| Crystal | System | Functional | Remark | Mean effective coordination number (ECoN) of Zn | Average length of the bonds formed by zinc [Å] | Mean Zn Bader charge [e] | Distance from the O vacancy to the nearest Zn atom [Å] | Mean bond-vector change far from the dopant atoms [Å] |
|---|---|---|---|---|---|---|---|---|
| unsupported (001) nanosheet comprising 6 cationic layers of m-Hf0.5Zr0.5O2 (P21/c) | Hf and Zr in alternate planes, 2×1 cell, bare, doped with 1 Zn for Hf and 1 O vacancy per 53 Å² cell, dopants in the second cation layer at the face with the lower vacuum level before doping | r2SCAN+rVV10 | not checked against measurements | 3.9 | 1.958 | 1.33 | 2.93 | 0.05 |